DFT results

Within r²SCAN molecular dynamics, a lattice Ga atom given an initial recoil energy in GaP [F-43m] (bonded to 4 P, 144-atom cell at 0 K, kicked about 3° off [-1-1-1], 68° from pointing at a bonded neighbour, on a line that passes 2.1 Å from the P atom 4.0 Å ahead, one trajectory after a recoil of 9.95 eV) is found to have a kinetic energy of the struck atom (at 5.15 fs) of 9.66 eV, a kinetic energy of the struck atom (at 9.52 fs) of 9.16 eV, a kinetic energy of the struck atom (at 11.76 fs) of 8.89 eV, a kinetic energy of the struck atom (at 18.68 fs) of 8.04 eV, a kinetic energy of the struck atom (at 25.96 fs) of 7.15 eV and a kinetic energy of the struck atom (at 39.29 fs) of 5.37 eV.